| crystal | symmetry | system | functional | remark | static permittivity | experimental value |
|---|---|---|---|---|---|---|
| MgTiTeO6 | P312 | - | GGA-PBEsol | - | 17.4 | - |
| Ga₂BP₃ | Cmc2₁ | - | r²SCAN | - | 11.0 | - |
| Rb2LaScS4 | P2/m | - | r²SCAN | - | 15.7 | - |
| LiSr₂AuO₄ | P4/mmm | - | r²SCAN+D4 | - | 12.6 | - |
| Li₂CdSiTe₄ | I4̄2m | - | GGA-PBEsol | doubtful | 9.8 | - |
| MgGaAlSe₂Te₂ | C2 | - | GGA-PBEsol | - | 10.2 | - |
| Ga3AlP2As2 | P3m1 | +2.4% uniaxial strain along [1-100], other dimensions held | r²SCAN | doubtful | 11.8 | - |
| MgCdZnSe₃ | P1 | - | r²SCAN | - | 8.6 | - |
| RbNaZn2P2 | P-3m1 | - | GGA-PBEsol | doubtful | 13.3 | - |
| KLiCdS2 | P3m1 | - | GGA-PBEsol | - | 8.8 | - |
| Mg₂GaPN₄ | Pmn2₁ | - | r²SCAN+D3(BJ) | - | 8.5 | - |
| Mg2LiGaS4 | I-42m | - | r²SCAN | - | 6.7 | - |
| Ca₂Sn₃O₈ | C2/m | -2% [010] uniaxial strain | GGA-PBEsol | - | 9.6 | - |
| SrLa₂SnO₆ | R3̄ | -4.5% [112̄0] uniaxial strain | GGA-PBEsol | - | 21.4 | - |
| ordered Mg₀.₅Zn₀.₅S₀.₇₅Se₀.₂₅ | P3m1 | - | GGA-PBEsol | - | 8.2 | - |
| ordered Mg₀.₅Cd₀.₅S₀.₂₅Te₀.₇₅ | Cm | under 0.5 GPa | GGA-PBEsol | doubtful | 9.4 | - |
| Sr₂TeCl₂ | P3̄m1 | - | GGA-PBEsol | - | 9.0 | - |
| AgZn₂AlS₄ | I4̄2m | lattice parameters set to NaZn₂AlS₄ values | r²SCAN | - | 8.8 | - |
| SrNa₆F₈ | R3̄ | - | GGA-PBEsol | - | 6.2 | - |
| Ba4As2HBr | R-3m | -1.5% biaxial strain in the (0001) plane | GGA-PBEsol | doubtful | 19.3 | - |
| Mg2CdZnO4 | P-4m2 | - | GGA-PBEsol | - | 8.1 | - |
| CsPH₂ | Imm2 | - | GGA-PBEsol | - | 6.5 | - |
| YScSbAsO8 | I-4m2 | - | r²SCAN | - | 19.4 | - |
| Li₃H₃I₂ClBr₃ | Cm | - | r²SCAN | - | 5.0 | - |
| Rb₂K₂BeAsP | R3m | uniaxial strain ∥ [112̄0]: -3%, transverse dimensions constant | GGA-PBEsol | doubtful | 8.2 | - |
| Be6S5O | P31m | - | r²SCAN+D3(BJ) | - | 7.6 | - |
| ordered KBr₀.₅Cl₀.₅ | Cmmm | - | r²SCAN | - | 3.3 | - |
| ZnCd₂Al₂S₆ | P1 | - | GGA-PBEsol | - | 8.7 | - |
| ZrTi₂Pt₃Si₃ | P3m1 | biaxially strained by +2% in the (0001) plane, cell otherwise fixed | r²SCAN | - | 21.8 | - |
| ordered BaSr₀.₅Ca₀.₅BiBr | R3m | - | GGA-PBEsol | - | 11.6 | - |
| zinc telluride (ZnTe) | P4₂/mnm | - | r²SCAN | - | 9.9 | ZnTe (F-43m): static permittivity 9.7 |
| Mg₂AlBiO₆ | R3 | - | r²SCAN | - | 10.8 | - |